According to DFT (LDA), ordered Rb₀.₅K₀.₅TlBrCl in P2/m has an energy of mixing from RbKTl2Cl4 and RbKTl2Br4 in the P2/m structure of 12.58 meV/atom, a shear modulus (Hill average) of 9.12 GPa, a Young's modulus (Hill average) of 24.23 GPa, a highest zone-centre vibration of the computed cell of 148.7 cm⁻¹, a Poisson's ratio (Hill average) of 0.328 and a longitudinal speed of sound in a polycrystal of 2.714 km/s.